Simulation summary

An O atom (of a hydroxyl; neighbours Zn at 2.07 Å (which has 4 O), Zn at 2.07 Å (4 O), In at 2.26 Å (6 O); H at 0.967 Å; 0.97 Å from the defect) at an O vacancy holding two H (charge +2; as one H on metal and a hydroxyl; the missing O was bonded to 4 In; nearest metals In at 2.1 Å, In at 2.3 Å, In at 2.3 Å, In at 2.6 Å and Ga at 3.5 Å) in amorphous indium gallium zinc oxide with an atomic ratio of In:Ga:Zn = 3:1:2 was studied in LAK ΔSCF on r2SCAN geometries (remark: a learned potential made the glass; without the cell's charged background, about 0.2 eV higher per unit of positive charge), where its core-level O 1s binding-energy shift (relative to its element's mean in the defect-free film) equals 2.06 eV.
An O atom (neighbours Zn at 1.97 Å (which has 4 O), In at 2.10 Å (5 O), In at 2.10 Å (5 O), In at 2.38 Å (4 O); 2.32 Å from the defect) at an O vacancy holding two H (charge 0; as two H on metals; the missing O was bonded to 3 In; nearest metals In at 2.1 Å, In at 2.2 Å, In at 2.2 Å, In at 3.0 Å and In at 3.4 Å) in amorphous indium gallium zinc oxide with an atomic ratio of In:Ga:Zn = 4:1:1 was studied in r2SCAN ΔSCF (remark: not checked against measurements; a learned potential made the glass), where its core-level O 1s binding-energy shift (relative to its element's mean in the defect-free film) equals 0.29 eV.
An O atom (bonded to 2 Si at 1.60 Å with an angle of 164°; 5.5 Å from the defect's centre; 3.6 Å into the amorphous SiO2 from the interface) at interstitial H (charge +1; 4.8 Å into the amorphous SiO2 from the interface) in a stack of film of SiO2 on (001) Si0.75Ge0.25 fully strained to Si was studied in HSE06 ΔSCF (remark: atoms' shifts narrowly missed their lab check; one small model of the interface; the alloy is an ordered stand-in), where its core-level O 1s binding-energy shift (relative to the same atom without the defect) equals 0.54 eV.
Within r2SCAN ΔSCF on HSE06 geometries, an O atom (bonded to 1 H at 0.97 Å and 1 In at 2.09 Å with an angle of 106°; bonded to the added H; 2.6 Å into the amorphous InGa3Zn2O8 from the interface) at a Ga vacancy with added 3 H (charge 0; 2.5 Å into the amorphous InGa3Zn2O8 from the interface) in a stack of amorphous HfO2 on amorphous InGa3Zn2O8 (remark: atoms' shifts narrowly missed their lab check; one small model of the interface) is found to have a core-level O 1s binding-energy shift (relative to the mean line inside the amorphous InGa3Zn2O8 without the defect) of 0.31 eV.
An O atom (bonded to 3 Hf at 2.01 to 2.14 Å; 2.9 Å from the defect's centre; 2.4 Å into the amorphous HfO2 from the interface) at an O vacancy with added 2 H (charge 0; 0.6 Å into the amorphous HfO2 from the interface) in a stack of amorphous HfO2/amorphous SiO2 heterostructure was studied in PBEsol ΔSCF on HSE06 geometries (remark: atoms' shifts narrowly missed their lab check; one small model of the interface; includes a wider rearrangement of the stack), where its core-level O 1s binding-energy shift (relative to the same atom without the defect) equals -0.14 eV, its initial-state part of the O 1s shift (relative to the same atom without the defect) equals -0.05 eV and its final-state (screening) part of the O 1s shift (relative to the same atom without the defect) equals -0.09 eV.
An O atom (bonded to 4 Hf at 2.15 to 2.74 Å; 2.0 Å from the defect's centre; 3.9 Å into the monoclinic HfO2(010) from the electrode's outer plane) at an O vacancy (4.4 Å into the monoclinic HfO2(010) from the electrode's outer plane) in a stack of monoclinic HfO2(010) between W(110) electrodes was studied in PBEsol ΔSCF on r2SCAN geometries (remark: atoms' shifts narrowly missed their lab check; one small model of the interface; a lower structure may be missing), where its core-level O 1s binding-energy shift (relative to the same atom without the defect) equals 0.21 eV, its initial-state part of the O 1s shift (relative to the same atom without the defect) equals 0.38 eV and its final-state (screening) part of the O 1s shift (relative to the same atom without the defect) equals -0.17 eV.
An O atom (bonded to 2 Al at 1.72 to 1.76 Å with an angle of 139°; 5.2 Å from the defect's centre; 5.5 Å into the amorphous Al2O3 from the interface) at an O vacancy (charge 0; 3.0 Å into the amorphous Al2O3 from the interface) in a stack of amorphous ZrO2/amorphous Al2O3 heterostructure was studied in r2SCAN ΔSCF on HSE06 geometries (remark: atoms' shifts narrowly missed their lab check; one small model of the interface; includes this model's interface dipole), where its core-level O 1s binding-energy shift (relative to the mean line inside the amorphous ZrO2 without the defect) equals 0.36 eV.
An O atom (bonded to 2 Si at 1.58 to 1.74 Å with an angle of 141°; 2.7 Å from the defect's centre; 2.5 Å into the amorphous SiO2 from the Si0.75Ge0.25/SiO2 interface at the channel's upper face) at a Si dangling bond (backed by one Ge, one O and one Si) with added O (charge -1; 0.3 Å into the amorphous SiO2 from the Si0.75Ge0.25/SiO2 interface at the channel's upper face) in a stack of HfO2/SiO2 on Si0.75Ge0.25(001) strained to Si was studied in r2SCAN ΔSCF on HSE06 geometries (remark: atoms' shifts narrowly missed their lab check; one small model of the interface; the alloy is an ordered stand-in), where its core-level O 1s binding-energy shift (relative to the same atom without the defect) equals -1.70 eV.
An O atom (bonded to C and Hf; O-C 1.40 Å, O-Hf 1.93 Å) of intact adsorbed Hf(OiPr)4 on amorphous Al2O3 with 7.2 OH groups/nm² (coverage 0.45 per nm²) was studied in r2SCAN ΔSCF on r2SCAN+rVV10 geometries (remark: not checked against measurements; one small patch, and a learned potential made the glass; the surface is metastable, as it has a lower form), where its core-level O 1s binding-energy shift (relative to O bonded to C and Hf in gaseous Hf(OiPr)4) equals -0.50 eV, its initial-state part of the O 1s shift (relative to O bonded to C and Hf in gaseous Hf(OiPr)4) equals 0.17 eV and its final-state (screening) part of the O 1s shift (relative to O bonded to C and Hf in gaseous Hf(OiPr)4) equals -0.67 eV.
An O atom (bonded to 2 Hf at 1.89 to 2.12 Å and 1 Ta at 2.22 Å; 3.1 Å from the defect's centre; 2.0 Å into the monoclinic HfO2(001) from the electrode's outer plane) at Cl on O's site (2.2 Å into the monoclinic HfO2(001) from the electrode's outer plane) in a stack of TaN(001)/m-HfO2(001)/TaN(001) stack was studied in PBEsol ΔSCF on r2SCAN geometries (remark: atoms' shifts narrowly missed their lab check; one small model of the interface; the stack has a lower, rebuilt form; the shift's zero is unsure by a few tenths of an eV), where its core-level O 1s binding-energy shift (relative to the mean line 3 to 5.5 Å from the metal in the monoclinic HfO2(001) without the defect) equals 0.06 eV, its initial-state part of the O 1s shift (relative to the mean line 3 to 5.5 Å from the metal in the monoclinic HfO2(001) without the defect) equals 0.14 eV and its final-state (screening) part of the O 1s shift (relative to the mean line 3 to 5.5 Å from the metal in the monoclinic HfO2(001) without the defect) equals -0.08 eV.
Within LAK ΔSCF on r2SCAN geometries, an O atom (of a hydroxyl; neighbours Ga at 1.87 Å (which has 4 O), Zn at 1.94 Å (4 O); H at 1.002 Å; 1.0 Å from the defect) at interstitial H (charge -1; as a hydroxyl; nearest metals Ga at 2.3 Å, Zn at 2.4 Å, In at 3.0 Å, Ga at 3.1 Å and In at 3.1 Å) in amorphous indium gallium zinc oxide with an atomic ratio of In:Ga:Zn = 1:1:2 (remark: a learned potential made the glass; it may ionize in a larger cell; metals trap two of the electrons, and in HSE06 such forms are almost never as stable as charge +1; without the cell's charged background, about 0.2 eV higher per unit of positive charge) is found to have a core-level O 1s binding-energy shift (relative to its element's mean in the defect-free film) of 1.23 eV.
Within RPBE ΔSCF on r2SCAN+rVV10 geometries, an O atom (in C8H21HfO4; bonded to C and Hf; O-C 1.41 Å, O-Hf 1.94 Å; one of 2 alike) of reacted Hf(OEt)4 (turned into C8H21HfO4 (with H from the slab, on Ru)) on Ru(0001) with 1 ML of H in fcc sites (coverage 0.63 per nm²) (remark: not checked against measurements; other products may be lower) is found to have a core-level O 1s binding-energy shift (relative to O bonded to C and Hf in gaseous Hf(OEt)4, a mean over 4 such atoms, after adding the adsorbate-free surface's work function) of -0.99 eV.
Within r2SCAN ΔSCF, an O atom (neighbours Ga at 1.99 Å (which has 5 O), In at 2.15 Å (5 O), In at 2.18 Å (6 O), In at 2.45 Å (5 O); 2.8 Å from the defect) at an O vacancy (charge +2; the missing O was bonded to 3 In; nearest metals In at 2.7 Å, In at 2.7 Å, Ga at 2.8 Å, In at 2.9 Å and In at 3.2 Å) in amorphous In-Ga oxide (In:Ga = 1:1) (remark: not checked against measurements; a learned potential made the glass; without the cell's charged background, about 0.2 eV higher per unit of positive charge) is found to have a core-level O 1s binding-energy shift (relative to its element's mean in the defect-free film) of -0.13 eV.
An O atom (neighbours Zn at 1.95 Å (which has 3 O), In at 2.08 Å (5 O), In at 2.11 Å (6 O), In at 2.34 Å (6 O); 2.98 Å from the defect) at interstitial H (charge -1; as H on metal; nearest metals Zn at 1.7 Å, In at 2.2 Å, In at 2.4 Å, Zn at 3.1 Å and In at 3.1 Å) in amorphous In-Zn oxide (In:Zn = 5:1) was studied in r2SCAN ΔSCF (remark: not checked against measurements; a learned potential made the glass; usually not the lowest form at this charge; includes a lasting rearrangement of the glass; without the cell's charged background, about 0.2 eV higher per unit of positive charge), where its core-level O 1s binding-energy shift (relative to its element's mean in the defect-free film) equals 0.41 eV.
Within r2SCAN ΔSCF, the O atom (of those within 4 Å) whose 1s level changes most at an O vacancy (charge 0) in amorphous indium gallium zinc oxide with an atomic ratio of In:Ga:Zn = 2:1:1 (remark: not checked against measurements; a learned potential made the glass; some sites may ionize in a larger cell; some sites include a lasting rearrangement of the glass) is found to have a core-level O 1s binding-energy shift (relative to its element's mean in the defect-free film, mean over 33 sites) of -0.04 eV, a core-level O 1s binding-energy shift (relative to its element's mean in the defect-free film, lowest of 33 sites) of -0.72 eV, a core-level O 1s binding-energy shift (relative to its element's mean in the defect-free film, highest of 33 sites) of 0.66 eV, a scatter (1σ) of the core-level O 1s binding-energy shift (over 33 sites) of 0.36 eV and a core-level O 1s binding-energy shift (relative to its element's mean in the defect-free film, mean over the 6 sites where it's bonded to 2 In, 1 Ga and 1 Zn) of 0.20 eV.
Within HSE06 ΔSCF, an O atom (bonded to 2 Si at 1.68 Å with an angle of 145°; 3.7 Å from the defect's centre; 2.7 Å into the amorphous Si4O5N2 from the other interface) at interstitial H (charge +1; 4.9 Å into the amorphous Si4O5N2 from the interface) in a stack of Si4O5N2-covered Si(001) (remark: atoms' shifts narrowly missed their lab check; one small model of the interface) is found to have a core-level O 1s binding-energy shift (relative to the same atom without the defect) of 0.47 eV.